| formula | space group | system | method | calculated energy band gap [eV] |
|---|---|---|---|---|
| Zn2Ca6N | Fm-3m | - | DFT-HSE06 | 0.00 |
| AgMgCl3 | R-3 | - | DFT-HSE06 | 4.56 |
| Ag2Y3La | P4/mmm | under uniaxial strain of +3.6% in the [110] direction | DFT-HSE06 | 0.00 |
| Ni2Fr2Br3Cl3 | R-3m | lattice fixed to that of Fr2Pd2Br3Cl3 | DFT-PBEsol | 0.00 |
| CO2 | P42/mnm | - | DFT-r2SCAN | 7.27 |
| K2NiF4-type ZrBa2O4 | - | - | DFT-PBEsol | 3.03 |
| LaCsSTe | R3m | - | HSEsol | 2.23 |
| Au2NiPd3 | P4/mmm | (100)-layered antiferromagnetic order | DFT-r2SCAN | 0.00 |